Simulation summary

With r²SCAN with hybrid band edges, we obtain for amorphous Sn0.8Ga0.2O1.9 on GaN (remark: a learned potential made the glass) a valence-band offset (semiconductor minus the insulator) of 1.03 eV.

With DFT-r2SCAN, we obtain for Sn$_{2}$Cd$_{2}$As$_{3}$N (space group C2, No. 5) a heat of formation of 0.0 eV/atom.